When the nearest metal to an H on metal at interstitial H (charge -1) in am-InGaZnO4 is calculated with HSE06 ΔSCF on r2SCAN geometries (remark: not checked against measurements; a learned potential made the glass; some sites include a lasting rearrangement of the glass; most sites probably have a lower form), the 1σ of the In 3d CLS (N = 16 sites with In as that atom) is 0.22 eV and the 1σ of the Zn 2p CLS (N = 30 sites with Zn as that atom) is 0.25 eV.